Calculated properties

AgAuTlBiCl6 [R3] by GGA-PBEsol → mean electronic relative permittivity 4.619, long-wavelength refractive index (mean over directions) 2.149
Sc2Br4ICl [#8] by HSE06+D3 → density 3.631 g/cm³, mean distance to the nearest neighbour 2.622 Å, lattice constant a 6.764 Å, lattice constant b 11.73 Å, lattice constant c 7.019 Å, β of the conventional cell 110.0 °
Sr2Sb2O2S3 [#12], +2.4% biaxial strain in the (001) plane, other dimensions held by r²SCAN → energy relative to the unstrained cell 9.302 meV/atom, mean in-plane stress, positive in tension 2.622 GPa
Zn5S3Te2 [Imm2] by r²SCAN → formation energy -0.77 eV/atom